r2SCAN+rVV10//rev-vdW-DF2 predicts that the surface reaction CH2NH2(a) → CHNH2(a) + H(a) on the N termination of ε-TaN(10-11) (remark: the same calculation in rev-vdW-DF2 missed its lab check) has an activation barrier relative to the adsorbed reactant of 0.85 eV.

rev-vdW-DF2 predicts that the reaction TiI4* → TiI3* + I* on Si-terminated C54-TiSi2(111) precovered with 8.8 Si per nm² (1.36 nm² cell) (remark: this method missed its lab check on clean surfaces' barriers) has an activation barrier relative to the adsorbed reactant of 0.17 eV and an ETS − E(gas-phase reactant) of -0.76 eV.

RPBE//rev-vdW-DF2 predicts that the reaction Rh(cod)(Cp)* → Rh(cod)* + (Cp)* on Rh(111) precovered with 5.1 H per nm² (1.57 nm² cell, cod: 1,5-cyclooctadiene) (remark: the path may rise further; only an estimate, as no saddle converged; the reactant is unbound in this method, so this means little) has an activation barrier relative to the adsorbed reactant of 0.91 eV.

r2SCAN+rVV10//rev-vdW-DF2 predicts that the reaction CH3NC(CH3)NCH* → CH3NC(CH3)N* + CH* on Ru/Si-terminated CsCl-type RuSi(110) (remark: the same calculation in rev-vdW-DF2 missed its lab check) has an activation barrier relative to the adsorbed reactant of 0.93 eV.

optB88-vdW//rev-vdW-DF2 predicts that the reaction Sc(N(CH3)2)* → Sc(CH3NCH2)* + H* on Al/Sc-terminated Al3Sc(111) (remark: the same calculation in rev-vdW-DF2 missed its lab check) has an activation barrier relative to the adsorbed reactant of 0.91 eV.

rev-vdW-DF2 gives the elementary step CH3NCCH2* + * → CH3NCCH* + H* on Ru(10-11) (remark: this method missed its lab check) an activation barrier relative to the adsorbed reactant of 0.45 eV and an ETS − E(gas-phase reactant) of -3.07 eV.

r2SCAN+rVV10//rev-vdW-DF2 gives the reaction Zn(Me-amd)* → Zn* + Me-amd* on Ni(111) (Me-amd: N,N'-dimethylacetamidinate) (remark: the same calculation in rev-vdW-DF2 missed its lab check) an activation barrier relative to the adsorbed reactant of 0.13 eV.

rev-vdW-DF2 predicts that scission of surface-bound Ir(CH2CHCH2)(CO) into surface-bound Ir(CO) and CH2CHCH2 on the Al/Ir termination of IrAl(110) (remark: this method missed its lab check) has an activation barrier relative to the adsorbed reactant of 1.18 eV.

optB88-vdW//rev-vdW-DF2 gives the elementary step CHCHCCHO* + * → CHCHCCO* + H* on Cu(111) (remark: the same calculation in rev-vdW-DF2 missed its lab check) an activation barrier relative to the adsorbed reactant of 1.05 eV.

rev-vdW-DF2 gives the reaction Mo((CH3)3CN)2* → Mo(CH3C(CH2)(CH3)N)((CH3)3CN)* + H* on Mo(321) (remark: this method missed its lab check) an activation barrier relative to the adsorbed reactant of 0.49 eV.

optB88-vdW//rev-vdW-DF2 predicts that Al(C2H5)2Br(ads) → Al(C2H5)2(ads) + Br(ads) on Al-terminated Al3Ta(110) (remark: the same calculation in rev-vdW-DF2 missed its lab check) has an activation barrier relative to the adsorbed reactant of 0.39 eV and an ETS − E(gas-phase reactant) of -1.34 eV.

rev-vdW-DF2 gives the reaction SiCl3OC(CH3)(CHC(CH3)(O))* → SiCl2OC(CH3)(CHC(CH3)(O))* + Cl* on Si-terminated IrSi(011) (axes b < a < c) (remark: this method missed its lab check; a lower, chelated state may have been missed) an activation barrier relative to the adsorbed reactant of 0.77 eV.

r2SCAN+rVV10//rev-vdW-DF2 predicts that the elementary step SiH2F* + * → SiHF* + H* on Ir(211) (remark: the same calculation in rev-vdW-DF2 missed its lab check; a pose with a barely broken bond is lower; the saddle is mainly another motion than the bond's breaking) has an activation barrier relative to the adsorbed reactant of 0.15 eV.

optB88-vdW//rev-vdW-DF2 predicts that scission of surface-bound Al(CH2CHCH2)(C2H5)2 into surface-bound Al(C2H5)2 and CH2CHCH2 on the Al/Ni termination of NiAl(110) (remark: the same calculation in rev-vdW-DF2 missed its lab check) has an activation barrier relative to the adsorbed reactant of 0.17 eV and an ETS − E(gas-phase reactant) of -1.30 eV.

optB88-vdW//rev-vdW-DF2 predicts that the reaction CH3NH2* → CH3NH* + H* on Si-terminated ZrSi2(021) (axes c < a < b) (remark: the same calculation in rev-vdW-DF2 missed its lab check) has an activation barrier relative to the adsorbed reactant of 0.77 eV and an ETS − E(gas-phase reactant) of -0.33 eV.

optB88-vdW//rev-vdW-DF2 gives the surface reaction Pt(CH3)2(CO)2(a) → Pt(CH3)2(CO)(a) + CO(a) over Si-terminated PtSi(011) (axes b < a < c) (remark: the same calculation in rev-vdW-DF2 missed its lab check; it probably has a faster way to split) an activation barrier relative to the adsorbed reactant of 0.61 eV and an ETS − E(gas-phase reactant) of -0.83 eV.

r2SCAN+rVV10//rev-vdW-DF2 predicts that the reaction Mo(NH2)F5* → Mo(NH)F5* + H* on Mo/N-terminated β-Mo2N(001) (remark: the same calculation in rev-vdW-DF2 missed its lab check; may include the slab's own magnetism) has an activation barrier relative to the adsorbed reactant of 1.45 eV.

optB88-vdW//rev-vdW-DF2 gives Ru–O bond scission of RuO* to Ru* + O* over the Al termination of RuAl(100) (remark: the same calculation in rev-vdW-DF2 missed its lab check; the program warned about an electronic state) an activation barrier relative to the adsorbed reactant of 0.51 eV.

RPBE//rev-vdW-DF2 predicts that the decomposition of adsorbed cyclo[CH(SiI)CHCHCHCH] into the adsorbates cyclo[CH(Si)CHCHCHCH] and I on ScSi(010) terminated by Sc and Si (unit cell with c < a < b) (remark: the path may rise further; a lower path, on which other bonds change too, may exist; the barrier may be far too high, as the path may not begin at the reactant's lowest pose; only an estimate, as no saddle converged) has an activation barrier relative to the adsorbed reactant of 1.43 eV.

RPBE//rev-vdW-DF2 gives the reaction cyclo[CH2CH2CHCHCH]* → CpH* + H* on Al-terminated γ-TiAl(110) an activation barrier relative to the adsorbed reactant of 1.08 eV.

rev-vdW-DF2 predicts that the decomposition SiFN(CH3)2* → SiN(CH3)2* + F* over MnP-structured RhSi (011), Si termination, axes b < a < c (remark: this method missed its lab check) has an activation barrier relative to the adsorbed reactant of 0.88 eV.

rev-vdW-DF2 gives SiClI2(ads) → SiClI(ads) + I(ads) on CoSi(100) with mixed Co/Si termination (remark: this method missed its lab check) an activation barrier relative to the adsorbed reactant of 0.19 eV.

r2SCAN+rVV10//rev-vdW-DF2 predicts that the reaction Co(EtCp)2* → Co(cyclo[C(CHCH3)CHCHCHCH])(EtCp)* + H* on Co(0001) (remark: the same calculation in rev-vdW-DF2 missed its lab check) has an activation barrier relative to the adsorbed reactant of 0.67 eV and an ETS − E(gas-phase reactant) of -1.17 eV.

rev-vdW-DF2 predicts that the reaction Ti(CH3CH(CH3)O)2(NH)* → Ti(CH3CH(CH3)OH)(CH3CH(CH3)O)N* on N/Ti-terminated TiN(100) (remark: this method missed its lab check) has an activation barrier relative to the adsorbed reactant of 1.89 eV.

optB88-vdW//rev-vdW-DF2 predicts that the reaction SiCl2F2* → SiClF2* + Cl* on Ni-terminated δ-Ni2Si(100) (axes b < a < c) (remark: the same calculation in rev-vdW-DF2 missed its lab check) has an activation barrier relative to the adsorbed reactant of 0.31 eV and an ETS − E(gas-phase reactant) of -0.48 eV.

r2SCAN+rVV10//rev-vdW-DF2 predicts that the reaction N(CH3)2* → CH3NCH2* + H* on W(110) (remark: the same calculation in rev-vdW-DF2 missed its lab check) has an activation barrier relative to the adsorbed reactant of 0.49 eV.

rev-vdW-DF2 gives CH2N(ads) → HCN(ads) + H(ads) on Si-terminated NbSi2(10-12) (remark: this method missed its lab check; the surface itself rearranges) an activation barrier relative to the adsorbed reactant of 1.30 eV.

optB88-vdW//rev-vdW-DF2 predicts that NH3* dissociation to NH2* and H* on Mo/Si-terminated t-MoSi2(110) (remark: the same calculation in rev-vdW-DF2 missed its lab check) has an activation barrier relative to the adsorbed reactant of 1.58 eV and an ETS − E(gas-phase reactant) of 0.39 eV.

RPBE//rev-vdW-DF2 gives the reaction Al(N(CH3)2)F2* → Al(N(CH3)2)F* + F* on Al-terminated Al3Ti(110) an activation barrier relative to the adsorbed reactant of 0.58 eV and an ETS − E(gas-phase reactant) of -0.95 eV.

optB88-vdW//rev-vdW-DF2 gives SiHI3(ads) → SiI3(ads) + H(ads) on Si-terminated CoSi2(111) (remark: the same calculation in rev-vdW-DF2 missed its lab check; the saddle is mainly another motion than the bond's breaking) an activation barrier relative to the adsorbed reactant of 0.39 eV and an ETS − E(gas-phase reactant) of -0.41 eV.

RPBE//rev-vdW-DF2 predicts that SiCl3(ads) → SiCl2(ads) + Cl(ads) on Si-terminated NiSi2(111) has an activation barrier relative to the adsorbed reactant of 1.05 eV.

RPBE//rev-vdW-DF2 gives cyclo[C(CH2CH3)(SiI)CHCHCHCH]* → EtCp* + SiI* on Ni/Si-terminated NiSi(111) an activation barrier relative to the adsorbed reactant of 0.61 eV.